{"compound": "monoclinic Ti4TeSSe6", "space_group": "No. 6", "method": "r2SCAN+D3(BJ)", "mean nearest-neighbour (NN) distance of titanium for a coordination number of 6 [angstrom]": 2.559}
{"compound": "orthorhombic Mg2TiGeO6", "space_group": "No. 38", "system": "2/2 SL", "method": "HSE06", "mean nearest-neighbour (NN) distance of titanium for a coordination number of 6 [angstrom]": 1.954}